In experiments on Al (Fm-3m), the shear modulus is 26.1 GPa (293 K), the Young's modulus is 70.3 GPa (isotropic), the C11 is 107 GPa (single crystal, 300 K), the C12 is 60.7 GPa (fcc, single crystal) and the C44 is 28.5 GPa (cubic, single crystal, 298 K). We ran PET-OMAD-S (machine-learned potential) on aluminium and found that its GH is 37.13 GPa, its isotropic Young's modulus in the Voigt–Reuss–Hill (VRH) scheme is 96.71 GPa, its C11 is 122.4 GPa, its C12 is 61.16 GPa and its C44 is 42.25 GPa.

We ran PET-OMAD-S (machine-learned potential) on Nb4VC5 (R-3m, no. 166) and found that its GH is 150.2 GPa, its isotropic Young's modulus in the Voigt–Reuss–Hill (VRH) scheme is 381.0 GPa, its C11 is 464.1 GPa, its C12 is 163.9 GPa, its C13 is 197.5 GPa and its C33 is 424.5 GPa.